Relaxed structures from a DFT study of these cases:
- an O vacancy with added 2 H near the interface of monoclinic HfO2(001) on amorphous SiO2
- an O vacancy near the interface of monoclinic HfO2(001) on amorphous SiO2

They can include metastable forms and reference structures, such as a clean host or a free molecule. Learned potentials proposed many of the starting structures, and made any amorphous part.

A periodic cell (H2Hf50O177Si39, charge +3, net moment 1 μB), relaxed in r2SCAN:
268
Lattice="11.4649 0 0 0.1224 11.5557 0 0 0 26.6217" pbc="T T T"
O 0.529 4.07 0.001
O 2.856 8.634 0.047
O 10.454 1.833 0.059
O 7.913 8.854 0.101
O 3.415 11.308 0.07
O 1.165 6.715 0.184
O 6.062 4.15 0.27
O 2.742 2.279 0.479
O 9.629 5.256 0.542
O 0.558 9.288 0.472
O 7.418 0.26 0.581
Hf 5.648 11.397 0.607
O 5.452 6.996 0.711
Hf 3.537 6.767 0.854
Hf 9.964 9.008 0.933
Hf 0.741 2.224 1.171
Hf 7.688 4.496 1.178
Hf 4.65 3.175 1.335
Hf 9.086 0.789 1.353
Hf 0.094 5.569 1.534
Hf 2.362 10.084 1.502
Hf 6.785 8.004 1.641
O 3.545 4.901 1.719
O 1.145 0.305 1.76
O 8.249 2.693 1.781
O 5.788 9.732 1.857
O 10.593 7.347 1.986
O 5.415 1.447 2.345
O 7.702 6.161 2.428
O 10.079 10.69 2.379
O 0.853 3.764 2.507
O 3.234 8.342 2.529
O 10.765 1.738 2.718
O 8.568 8.668 2.714
O 6.242 4.025 2.793
O 1.596 6.263 2.817
O 3.779 10.953 2.781
O 3.459 2.833 3.194
O 10.279 5.109 3.222
O 1.179 9.72 3.233
O 8.085 0.552 3.252
O 5.84 7.578 3.469
Hf 7.077 2.28 3.627
Hf 2.555 4.611 3.637
Hf 0.279 11.537 3.609
Hf 9.445 6.956 3.663
Hf 4.776 9.34 3.704
Hf 3.91 1.046 3.985
Hf 10.791 3.345 4.103
Hf 6.266 5.684 4.111
Hf 1.711 7.926 4.067
Hf 8.612 10.305 4.059
O 1.871 0.757 4.419
O 4.261 5.381 4.44
O 6.596 10.044 4.436
O 8.788 3.007 4.503
O 11.162 7.564 4.554
O 5.798 1.303 5.027
O 1.236 3.621 5.078
O 8.153 5.919 5.091
O 3.57 8.239 5.121
O 10.484 10.546 5.051
O 4.306 10.714 5.343
O 11.083 1.47 5.351
O 6.527 3.767 5.375
O 1.986 6.058 5.383
O 8.882 8.381 5.38
O 3.525 2.048 5.878
O 10.419 4.374 5.934
O 1.292 8.992 5.893
O 8.218 11.319 5.923
O 5.89 6.573 6.025
Hf 1.533 1.734 6.248
Hf 8.411 4.048 6.297
Hf 3.864 6.331 6.292
Hf 10.791 8.611 6.298
Hf 6.216 10.967 6.254
Hf 9.837 0.44 6.679
Hf 5.248 2.729 6.673
Hf 0.698 5.034 6.715
Hf 7.621 7.337 6.732
Hf 3.028 9.666 6.685
O 6.606 9.104 7.048
O 4.278 4.503 7.117
O 2.08 11.473 7.101
O 8.93 2.271 7.195
O 11.209 6.812 7.193
O 6.15 1.05 7.687
O 1.552 3.34 7.712
O 3.913 7.957 7.699
O 10.808 10.287 7.678
O 8.477 5.646 7.751
O 4.7 10.533 7.95
O 0.012 1.272 8.012
O 6.912 3.616 8.007
O 2.362 5.897 7.97
O 9.286 8.183 8.065
O 8.744 0.113 8.511
O 4.16 2.388 8.527
O 1.905 9.305 8.469
O 11.039 4.658 8.624
O 6.56 7.024 8.665
Hf 7.809 1.901 8.909
Hf 3.216 4.163 8.909
Hf 5.573 8.791 8.868
Hf 1.034 11.111 8.887
Hf 10.115 6.445 8.982
Hf 9.339 9.892 9.246
Hf 4.646 0.598 9.293
Hf 2.434 7.513 9.273
Hf 0.061 2.853 9.389
Hf 6.932 5.185 9.395
O 7.365 9.502 9.595
O 2.649 0.174 9.771
O 4.925 4.922 9.805
O 0.391 7.173 9.803
O 9.525 2.399 10.036
O 6.546 0.847 10.298
O 1.931 3.107 10.309
O 4.276 7.768 10.297
O 11.18 10.05 10.324
O 8.81 5.365 10.373
O 5.111 10.21 10.537
O 7.179 3.327 10.597
O 2.544 5.761 10.561
O 0.348 0.945 10.65
O 9.602 7.751 10.957
O 1.987 8.873 11.013
O 4.254 1.652 11.106
O 8.915 10.937 11.066
O 11.178 3.887 11.291
Hf 7.035 10.408 11.4
Hf 9.122 3.744 11.54
O 6.561 6.051 11.534
Hf 0.088 8.265 11.477
Hf 2.29 1.122 11.598
Hf 4.477 5.832 11.59
Hf 3.694 9.365 11.76
Hf 6.03 2.163 11.881
Hf 1.595 4.515 11.884
Hf 10.62 11.485 11.963
Hf 8.144 7.024 12.292
O 7.142 8.722 12.332
O 3.238 11.118 12.452
O 5.008 3.923 12.603
O 1.076 7.042 12.782
O 6.151 0.088 12.87
O 2.503 2.846 12.889
O 3.776 7.725 12.944
O 10.696 9.612 12.869
O 7.8 2.627 12.986
O 9.551 5.26 13.02
O 0.717 0.458 13.124
O 3.009 5.438 13.226
O 9.306 0.588 13.434
Si 3.919 3.223 13.623
Si 2.489 6.943 13.608
H 10.194 9.468 13.7
O 4.779 1.813 13.789
O 10.114 2.957 13.819
O 0.574 4.644 13.883
Si 8.837 1.964 14.101
Si 10.406 4.516 14.191
Si 5.395 0.372 14.284
O 8.313 7.115 14.267
O 1.65 9.714 14.296
Si 1.091 11.256 14.528
H 1.138 4.447 14.645
O 4.485 10.898 14.941
O 3.708 3.698 15.115
O 2.331 7.36 15.164
O 2.077 0.459 15.427
O 6.481 0.598 15.413
O 9.46 9.109 15.391
O 11.189 11.096 15.394
O 8.383 2.148 15.647
Si 8.573 7.746 15.718
Si 1.837 8.821 15.672
O 10.279 4.748 15.756
Si 3.396 11.155 16.14
Si 10.636 9.827 16.259
Si 6.988 1.743 16.432
O 5.959 3.004 16.433
O 0.409 8.777 16.409
Si 4.528 3.787 16.517
O 7.188 8.005 16.473
O 2.877 9.678 16.576
O 4.687 5.371 16.705
O 9.432 6.881 16.796
Si 10.403 5.642 17.128
O 0.458 6.156 17.343
O 3.797 0.505 17.357
O 3.536 3.128 17.594
O 4.881 7.876 17.603
O 10.043 10.261 17.656
Si 6.394 8.456 17.805
O 6.587 10.056 17.816
O 7.124 1.076 17.887
Si 4.386 6.366 17.95
Si 3.217 1.718 18.316
O 2.834 6.342 18.347
O 10.047 4.763 18.444
O 1.637 1.538 18.571
Si 1.282 6.428 18.734
Si 7.053 11.263 18.792
O 5.295 5.761 19.133
O 6.898 7.83 19.229
Si 10.026 10.753 19.201
O 10.792 0.524 19.308
O 0.976 7.875 19.357
O 8.466 10.998 19.535
O 4.019 1.729 19.692
Si 0.532 1.483 19.777
Si 10.871 4.447 19.848
O 0.771 5.327 19.8
O 5.87 11.325 19.874
O 11.321 2.919 19.971
Si 6.373 6.527 20.061
O 10.676 9.625 20.145
O 7.614 5.559 20.371
O 1.86 10.084 20.43
Si 0.663 8.976 20.48
Si 4.824 0.78 20.72
O 1.248 0.971 21.145
O 9.956 4.799 21.13
O 5.568 6.836 21.447
O 5.892 1.696 21.495
Si 8.445 5.006 21.65
Si 2.223 11.199 21.575
O 3.817 11.544 21.591
O 5.272 4.197 21.882
O 0.584 8.416 22.002
O 7.786 3.589 22.153
Si 6.275 3.006 22.342
Si 5.068 5.691 22.488
O 8.363 6.148 22.819
O 3.561 5.811 23.004
O 1.694 10.573 22.995
Si 0.733 9.283 23.367
O 5.989 5.772 23.823
O 6.028 2.501 23.873
O 10.76 9.765 23.913
Si 7.365 6.548 24.047
O 10.113 0.669 24.285
O 1.651 4.763 24.284
O 7.084 8.113 24.28
O 11.258 2.956 24.364
O 3.496 1.401 24.546
Si 3.189 5.184 24.462
O 8.263 10.375 24.459
O 1.311 8.351 24.556
O 10.625 5.445 24.742
Si 4.761 2.426 24.849
Si 9.794 10.732 24.755
O 4.054 3.868 24.873
Si 0.309 4.349 25.01
Si 11.068 1.59 25.158
Si 7.253 9.393 25.264
O 8.057 5.971 25.416
O 3.449 6.227 25.621
O 1.091 1.038 25.659
O 5.916 10.182 25.675
Si 9.635 6.165 25.785
Si 2.728 1.071 25.936
O 10.09 7.678 25.998
Si 1.356 8.194 26.152
O 5.167 1.817 26.328
O 9.95 10.748 26.383

A periodic cell (H2Hf50O177Si39, charge +2), relaxed in r2SCAN:
268
Lattice="11.4649 0 0 0.1224 11.5557 0 0 0 26.6217" pbc="T T T"
O 0.541 4.073 0.039
O 10.492 1.831 0.093
O 2.893 8.639 0.084
O 7.948 8.841 0.105
O 3.45 11.314 0.089
O 1.192 6.726 0.211
O 6.14 4.153 0.298
O 2.786 2.289 0.509
O 9.658 5.286 0.537
O 0.599 9.304 0.508
O 7.457 0.254 0.613
O 5.483 7.005 0.733
Hf 5.686 11.396 0.651
Hf 3.572 6.777 0.913
Hf 10.005 9.012 0.959
Hf 0.784 2.231 1.202
Hf 7.757 4.494 1.219
Hf 9.13 0.785 1.384
Hf 4.717 3.184 1.367
Hf 2.411 10.094 1.535
Hf 0.14 5.577 1.565
Hf 6.834 7.995 1.658
O 1.193 0.31 1.778
O 8.309 2.69 1.807
O 3.613 4.905 1.753
O 5.853 9.729 1.884
O 10.644 7.354 2.005
O 5.476 1.452 2.366
O 10.139 10.693 2.408
O 0.917 3.771 2.535
O 7.755 6.167 2.452
O 3.292 8.352 2.564
O 10.819 1.748 2.738
O 8.621 8.673 2.717
O 6.303 4.027 2.821
O 1.664 6.27 2.837
O 3.853 10.965 2.782
O 3.536 2.848 3.223
O 10.329 5.111 3.231
O 8.141 0.556 3.275
O 1.248 9.733 3.272
O 5.89 7.578 3.484
Hf 0.341 11.554 3.638
Hf 7.149 2.292 3.661
Hf 2.627 4.619 3.675
Hf 9.503 6.967 3.687
Hf 4.84 9.348 3.728
Hf 3.983 1.054 4.007
Hf 10.864 3.353 4.131
Hf 6.326 5.692 4.146
Hf 1.776 7.933 4.109
Hf 8.678 10.305 4.079
O 1.943 0.784 4.417
O 8.861 3.025 4.519
O 4.328 5.385 4.482
O 6.665 10.031 4.456
O 11.23 7.561 4.573
O 5.869 1.316 5.035
O 1.31 3.633 5.1
O 8.221 5.928 5.108
O 10.559 10.541 5.07
O 3.65 8.245 5.158
O 11.152 1.466 5.348
O 4.377 10.721 5.349
O 6.607 3.785 5.397
O 2.067 6.077 5.422
O 8.949 8.391 5.365
O 3.602 2.056 5.904
O 10.502 4.4 5.949
O 1.37 8.983 5.927
O 8.292 11.323 5.922
O 5.96 6.61 6.042
Hf 1.602 1.736 6.262
Hf 8.494 4.058 6.326
Hf 10.857 8.641 6.315
Hf 6.292 10.973 6.268
Hf 3.938 6.363 6.351
Hf 9.914 0.417 6.707
Hf 5.323 2.754 6.694
Hf 7.702 7.357 6.748
Hf 3.115 9.657 6.722
Hf 0.78 5.06 6.753
O 6.727 9.139 7.107
O 2.142 11.447 7.06
O 9.008 2.253 7.177
O 4.388 4.547 7.154
O 11.334 6.868 7.233
O 6.23 1.064 7.66
O 1.658 3.365 7.714
O 10.899 10.28 7.7
O 8.575 5.675 7.754
O 4.01 7.966 7.771
O 4.791 10.536 7.929
O 0.114 1.29 7.97
O 7.032 3.628 8.018
O 2.451 5.927 8.047
O 9.354 8.217 8.016
O 8.817 0.07 8.519
O 4.283 2.438 8.541
O 2.017 9.303 8.527
O 11.123 4.694 8.607
O 6.652 7.038 8.674
Hf 7.921 1.862 8.903
Hf 5.678 8.823 8.919
Hf 1.108 11.109 8.875
Hf 3.333 4.217 8.957
Hf 10.237 6.535 8.992
Hf 4.725 0.607 9.251
Hf 0.193 2.897 9.336
Hf 7.069 5.218 9.388
Hf 2.533 7.549 9.422
Hf 9.394 9.829 9.36
O 2.72 0.278 9.669
O 7.411 9.52 9.751
O 5.102 4.892 9.884
O 0.541 7.085 9.926
O 9.659 2.361 9.967
O 6.588 0.845 10.249
O 2.026 3.18 10.301
O 11.28 10.134 10.325
O 8.953 5.421 10.353
O 4.432 7.743 10.395
O 5.134 10.238 10.507
O 0.462 1.013 10.575
O 7.344 3.31 10.593
O 2.845 5.606 10.639
O 9.707 7.915 10.694
O 4.349 1.63 11.075
O 2.095 8.838 11.121
O 8.957 11.039 11.107
O 11.265 3.922 11.223
Hf 9.259 3.784 11.439
Hf 2.353 1.232 11.499
O 6.729 6.161 11.542
Hf 4.719 5.949 11.631
Hf 0.152 8.179 11.637
Hf 7.048 10.489 11.584
Hf 10.594 0.049 11.8
Hf 6.128 2.175 11.814
Hf 3.839 9.495 11.897
Hf 1.589 4.596 12.031
Hf 8.398 7.084 12.387
O 7.641 8.857 12.443
O 2.954 11.155 12.366
O 5.093 3.855 12.566
O 1.47 6.856 12.564
O 10.728 9.754 12.735
O 7.225 0.703 12.835
O 2.579 2.895 12.833
O 4.001 7.743 12.997
O 7.847 2.976 13.137
O 9.335 4.92 13.101
O 5.445 10.528 13.062
O 0.529 0.628 13.197
O 10.487 7.061 13.154
O 3.312 5.405 13.268
H 10.16 9.57 13.496
O 4.8 1.592 13.612
Si 4.022 3.1 13.576
O 0.469 4.765 13.634
Si 2.726 6.895 13.592
Si 8.517 1.408 13.681
H 7.961 3.741 13.73
Si 10.591 5.574 13.944
Si 5.027 0.039 14.252
O 8.054 6.881 14.348
O 1.491 9.817 14.259
Si 0.776 11.298 14.541
O 3.886 11.044 15.046
O 3.849 3.497 15.082
O 2.284 7.416 15.056
O 10.749 10.979 15.135
O 8.213 1.6 15.295
O 6.139 0.201 15.39
O 9.006 9.056 15.443
O 10.385 5.355 15.53
Si 1.593 8.8 15.551
O 1.508 0.425 15.738
Si 8.228 7.635 15.757
O 11.528 8.627 16.023
Si 10.324 9.722 16.094
Si 6.886 1.35 16.246
Si 2.91 11.141 16.319
O 6.001 2.725 16.373
O 6.783 7.866 16.399
Si 4.611 3.578 16.503
O 2.449 9.612 16.666
O 4.796 5.159 16.756
O 9.059 6.901 16.963
Si 10.269 5.832 17.083
O 0.194 6.516 17.529
O 3.452 0.343 17.558
O 3.56 2.979 17.554
O 10.084 10.229 17.569
O 7.165 0.779 17.727
O 4.598 7.706 17.651
Si 6.108 8.31 17.792
Si 4.231 6.143 17.93
O 6.356 9.893 17.872
O 2.651 5.992 18.125
O 10.007 4.685 18.229
Si 3.09 1.696 18.402
O 1.508 1.685 18.683
Si 1.222 6.352 18.765
Si 7.007 11.083 18.757
Si 10.018 10.575 19.143
O 5.02 5.642 19.243
O 6.696 7.673 19.172
O 10.749 0.355 19.4
O 8.432 10.733 19.464
O 1.306 7.723 19.595
O 3.962 1.731 19.736
Si 10.723 4.371 19.695
O 0.673 5.163 19.708
Si 0.383 1.452 19.837
O 5.884 11.351 19.876
O 11.014 2.817 19.966
O 10.722 9.38 19.977
Si 6.182 6.414 20.055
O 7.423 5.439 20.328
Si 0.722 8.904 20.507
O 1.809 10.118 20.46
Si 4.802 0.773 20.724
O 9.829 4.855 20.953
O 1.166 0.992 21.199
O 5.854 1.683 21.529
O 5.497 6.809 21.479
Si 8.356 4.991 21.572
Si 2.178 11.23 21.6
O 3.781 11.544 21.594
O 5.25 4.177 21.971
O 7.776 3.565 22.148
O 0.568 8.442 22.055
Si 6.271 2.982 22.373
Si 5.051 5.68 22.553
O 8.311 6.157 22.723
O 1.686 10.601 23.033
O 3.552 5.804 23.08
Si 0.741 9.305 23.41
O 6.076 2.474 23.91
O 5.998 5.806 23.862
Si 7.392 6.574 24.008
O 10.765 9.766 23.961
O 10.143 0.674 24.316
O 1.704 4.682 24.346
O 7.124 8.142 24.26
O 11.241 2.97 24.401
Si 3.22 5.161 24.536
O 8.276 10.407 24.496
O 3.538 1.414 24.579
O 1.343 8.38 24.593
O 10.7 5.484 24.753
Si 9.809 10.746 24.794
Si 4.813 2.42 24.89
O 4.13 3.873 24.937
Si 0.332 4.346 25.047
Si 11.094 1.597 25.19
O 8.13 6.003 25.348
Si 7.277 9.397 25.282
O 1.129 1.064 25.676
O 3.46 6.214 25.686
O 5.941 10.178 25.71
Si 9.684 6.196 25.78
Si 2.765 1.083 25.966
O 10.143 7.705 26.013
Si 1.392 8.206 26.187
O 5.217 1.816 26.367
O 9.976 10.759 26.42

A periodic cell (H2Hf50O177Si39, charge +2), relaxed in r2SCAN:
268
Lattice="11.4649 0 0 0.1224 11.5557 0 0 0 26.6217" pbc="T T T"
O 0.534 4.081 0.035
O 10.484 1.842 0.087
O 2.889 8.644 0.078
O 7.942 8.85 0.105
O 3.441 11.318 0.083
O 1.19 6.73 0.206
O 6.128 4.159 0.291
O 2.776 2.293 0.503
O 9.652 5.292 0.54
O 0.594 9.308 0.501
O 7.449 0.262 0.609
Hf 5.678 11.405 0.649
O 5.483 7.008 0.73
Hf 3.571 6.783 0.904
Hf 9.999 9.02 0.955
Hf 0.775 2.239 1.197
Hf 7.745 4.503 1.213
Hf 9.123 0.793 1.377
Hf 4.707 3.191 1.361
Hf 2.405 10.1 1.53
Hf 0.136 5.585 1.563
O 3.603 4.912 1.746
Hf 6.83 8.001 1.658
O 1.184 0.315 1.768
O 8.3 2.7 1.799
O 5.848 9.734 1.879
O 10.637 7.361 1.999
O 5.47 1.46 2.36
O 10.13 10.7 2.397
O 0.912 3.777 2.531
O 7.752 6.173 2.453
O 3.287 8.357 2.558
O 10.812 1.757 2.731
O 8.616 8.679 2.715
O 6.295 4.037 2.816
O 1.657 6.277 2.835
O 3.849 10.973 2.773
O 3.533 2.858 3.219
O 10.33 5.122 3.234
O 8.137 0.565 3.272
O 1.244 9.741 3.268
O 5.886 7.585 3.483
Hf 0.212 0.006 3.629
Hf 7.144 2.302 3.655
Hf 2.623 4.628 3.672
Hf 9.499 6.975 3.686
Hf 4.833 9.355 3.723
Hf 3.978 1.061 4.001
Hf 10.861 3.361 4.128
Hf 6.322 5.699 4.147
Hf 1.771 7.94 4.106
Hf 8.67 10.312 4.072
O 1.937 0.796 4.405
O 8.856 3.039 4.508
O 4.323 5.398 4.476
O 6.656 10.039 4.452
O 11.225 7.574 4.564
O 5.866 1.321 5.03
O 10.547 10.551 5.048
O 1.307 3.642 5.098
O 8.22 5.934 5.112
O 3.646 8.253 5.154
O 11.147 1.473 5.338
O 4.369 10.73 5.342
O 6.603 3.79 5.39
O 2.062 6.084 5.419
O 8.943 8.396 5.368
O 3.598 2.062 5.898
O 1.365 8.984 5.926
O 8.283 11.32 5.921
O 10.501 4.393 5.958
O 5.96 6.613 6.045
Hf 1.598 1.745 6.253
Hf 8.489 4.065 6.322
Hf 3.933 6.376 6.347
Hf 10.851 8.644 6.312
Hf 6.284 10.975 6.267
Hf 9.902 0.43 6.688
Hf 5.324 2.752 6.685
Hf 3.107 9.671 6.718
Hf 0.779 5.066 6.756
Hf 7.703 7.358 6.756
O 2.13 11.459 7.045
O 4.387 4.551 7.142
O 6.721 9.138 7.103
O 8.979 2.254 7.156
O 11.317 6.863 7.222
O 6.224 1.069 7.657
O 1.662 3.366 7.717
O 10.882 10.3 7.655
O 8.576 5.669 7.768
O 4.004 7.976 7.765
O 4.784 10.543 7.923
O 0.1 1.315 7.958
O 7.019 3.638 8.015
O 2.454 5.933 8.038
O 9.357 8.214 8.026
O 8.821 0.096 8.525
O 4.28 2.442 8.536
O 2.021 9.325 8.526
O 11.138 4.699 8.628
O 6.655 7.038 8.685
Hf 7.906 1.874 8.895
Hf 3.344 4.221 8.928
Hf 5.669 8.823 8.915
Hf 1.083 11.129 8.866
Hf 10.25 6.539 9.009
Hf 4.7 0.608 9.257
Hf 0.183 2.888 9.339
Hf 9.383 9.849 9.338
Hf 7.081 5.216 9.39
Hf 2.511 7.573 9.414
O 2.698 0.293 9.665
O 7.398 9.529 9.737
O 9.653 2.449 9.915
O 5.108 4.901 9.882
O 0.54 7.103 9.893
O 6.576 0.843 10.244
O 11.266 10.116 10.222
O 2.02 3.205 10.311
O 8.954 5.424 10.397
O 4.438 7.731 10.396
O 5.118 10.236 10.497
O 0.441 0.999 10.574
O 7.333 3.303 10.595
O 2.853 5.596 10.623
O 9.69 7.915 10.735
O 4.323 1.628 11.082
O 2.105 8.797 11.132
O 8.964 10.977 11.13
O 11.272 3.964 11.295
Hf 2.304 1.205 11.521
Hf 9.243 3.762 11.455
Hf 4.735 5.949 11.63
O 6.734 6.144 11.574
Hf 7.04 10.486 11.573
Hf 0.133 8.208 11.676
Hf 6.108 2.159 11.812
Hf 1.632 4.598 11.932
Hf 3.848 9.47 11.896
Hf 10.753 11.441 11.861
O 2.961 11.129 12.342
Hf 8.396 7.117 12.368
O 7.528 8.813 12.428
O 5.073 3.842 12.572
O 1.434 6.776 12.559
O 10.973 9.751 12.723
O 7.214 0.688 12.824
O 2.541 2.909 12.835
O 3.988 7.7 12.99
O 7.791 2.957 13.13
O 10.494 6.976 13.144
O 5.433 10.515 13.056
O 0.611 0.685 13.182
O 9.35 4.803 13.19
O 3.276 5.37 13.266
O 4.758 1.569 13.619
Si 3.999 3.083 13.571
Si 2.703 6.869 13.577
Si 8.512 1.395 13.669
H 7.904 3.714 13.732
O 0.474 4.725 13.794
Si 10.485 5.593 14.024
Si 5.012 0.013 14.255
O 1.571 9.837 14.269
O 8.18 6.886 14.373
Si 0.819 11.306 14.503
H 0.728 4.229 14.583
O 2.253 7.395 15.037
O 3.802 3.476 15.081
O 3.911 10.979 15.081
O 10.784 11.027 15.088
O 8.212 1.601 15.286
O 6.146 0.19 15.367
Si 1.569 8.793 15.529
O 8.931 9.137 15.534
O 10.432 5.338 15.613
O 1.544 0.434 15.719
Si 8.246 7.672 15.78
O 11.481 8.609 15.913
Si 10.329 9.768 16.021
Si 6.883 1.337 16.228
O 5.985 2.706 16.347
Si 2.9 11.102 16.327
O 6.771 7.808 16.388
Si 4.593 3.548 16.491
O 4.777 5.13 16.742
O 2.395 9.585 16.688
O 9.081 6.938 16.988
Si 10.28 5.877 17.159
O 3.549 2.94 17.543
O 10.233 10.299 17.517
O 3.442 0.295 17.574
O 0.211 6.561 17.583
O 4.591 7.679 17.646
O 7.157 0.765 17.709
Si 6.102 8.285 17.776
O 6.346 9.87 17.846
Si 4.239 6.114 17.927
O 2.66 5.953 18.139
O 10.022 4.722 18.289
Si 3.097 1.656 18.405
O 1.517 1.668 18.702
Si 7.025 11.052 18.725
Si 1.256 6.363 18.806
Si 10.07 10.572 19.093
O 5.053 5.61 19.225
O 6.697 7.66 19.16
O 8.47 10.68 19.376
O 10.749 0.363 19.46
O 1.391 7.729 19.631
O 3.998 1.7 19.72
Si 10.746 4.385 19.748
O 0.69 5.186 19.754
Si 0.4 1.453 19.868
O 10.77 9.361 19.915
O 5.933 11.325 19.878
O 11.046 2.829 19.988
Si 6.197 6.4 20.047
O 7.45 5.444 20.337
Si 0.757 8.919 20.5
O 1.832 10.142 20.464
Si 4.842 0.752 20.715
O 9.849 4.854 21.006
O 1.2 1.008 21.224
O 5.887 1.678 21.513
O 5.493 6.795 21.462
Si 8.364 4.997 21.597
Si 2.21 11.241 21.612
O 3.818 11.539 21.597
O 5.251 4.168 21.96
O 0.569 8.47 22.047
O 7.778 3.573 22.167
Si 6.274 2.977 22.37
Si 5.048 5.672 22.542
O 8.309 6.167 22.741
O 1.715 10.605 23.042
O 3.548 5.799 23.066
Si 0.751 9.32 23.409
O 6.061 2.467 23.902
O 5.991 5.802 23.854
Si 7.378 6.577 24.019
O 10.777 9.789 23.959
O 10.126 0.689 24.313
O 1.693 4.704 24.341
O 7.104 8.143 24.268
O 11.242 2.977 24.395
Si 3.214 5.168 24.527
O 8.277 10.4 24.486
O 3.525 1.415 24.573
O 1.34 8.38 24.587
O 10.682 5.485 24.751
Si 9.805 10.755 24.789
Si 4.799 2.421 24.884
O 4.117 3.874 24.927
Si 0.323 4.356 25.044
Si 11.085 1.606 25.185
Si 7.271 9.404 25.282
O 8.114 6.006 25.361
O 1.117 1.065 25.67
O 3.463 6.222 25.674
O 5.937 10.191 25.706
Si 9.673 6.2 25.782
Si 2.753 1.086 25.961
O 10.133 7.71 26.007
Si 1.388 8.21 26.182
O 5.206 1.82 26.361
O 9.971 10.768 26.414
